Cs4Hg3ZnIn4Te12 (C2/c, no. 15); r2SCAN; volume per atom 40.8 Å³ per atom
cesium zinc arsenide Cs2Zn5As4 (Cmcm, no. 63), temperature: 300; Boltzmann equation in r2SCAN; mean phonon Γ/ω (r2SCAN, 300 K) 8.0 %
mercury nickel manganese oxide HgNiMn2O6 (R3, no. 146); r2SCAN+U; E_f -1.41 eV atom⁻¹
NaAl3O6H2 (R-3m, no. 166); r2SCAN; E_f -2.57 eV atom⁻¹